DFT results

Ba2CaS6W (I4/m), +3% biaxial strain in the (100) plane; HSE06@PBE (remark: doubtful: the step to a band edge, which was taken from another method's bands, may not hold here); calculated energy gap 1.03 eV
AlAs6Ga3In2 (Cm), +1% biaxial strain in the (001) plane; PBE+D3(BJ); calculated energy gap 0.24 eV